First-principles data

- Si0.5Ge0.5(100)-(2×1), with one H on each dimer atom, etch step H(g) → H (on the site's neighbour Si), with none of the surface's bonds parted (the first reaction of H• near the Si-Si back bond of (*Si)2SiH2; once the site has reacted with 1 H2), near the site: one Si that starts bonded to Si at 2.35, Si at 2.36, Si at 2.39 and Ge at 2.41 Å, 1.22 nm² cell: HSE06-D3(BJ)//r2SCAN+rVV10 (remark: its k-points omit Γ, so the gap may be too wide; one random arrangement of the alloy) calculated electronic gap of the starting thin slab model, counting surface states 2.15 eV, energy of the highest occupied state of the initial slab, referenced to vacuum -5.28 eV, energy of the lowest unoccupied state of the initial slab, referenced to vacuum -3.13 eV, calculated E_gap (thin slab, incl. surface states, products adsorbed) 0.81 eV
- Ge(100)-2×1 with the dangling bond of every dimer atom saturated by one H, etch step (*Ge)Ge(OH)3 + HF(g) → *GeH + GeF(OH)3(g) (HF breaking the last Ge-Ge back bond; once the site has reacted with 2 H2O), 1.28 nm² supercell: HSE06-D3(BJ)//r2SCAN+rVV10 (remark: its k-points omit Γ, so the gap may be too wide) calculated electronic gap of the starting thin slab model, counting surface states 1.86 eV, energy of the highest occupied state of the initial slab, referenced to vacuum -5.09 eV, energy of the lowest unoccupied state of the initial slab, referenced to vacuum -3.23 eV, calculated thin-slab bandgap (transition state, surface states included) 1.85 eV